Computed values

We ran DFT-r2SCAN on Hf2Fe2CoRhAl2 in P-4m2 and found that its elastic stiffness C11 is 364 GPa, its elastic stiffness C12 is 112 GPa, its elastic stiffness C13 is 112 GPa, its elastic stiffness C33 is 366 GPa, its elastic stiffness C44 is 125 GPa and its elastic stiffness C66 is 127 GPa.
We ran DFT-r2SCAN on La2AgZn4Ga3 in P-4m2 and found that its elastic stiffness C11 is 144 GPa, its elastic stiffness C12 is 30.8 GPa, its elastic stiffness C13 is 63.2 GPa, its elastic stiffness C33 is 116 GPa, its elastic stiffness C44 is 50.7 GPa and its elastic stiffness C66 is 39.8 GPa.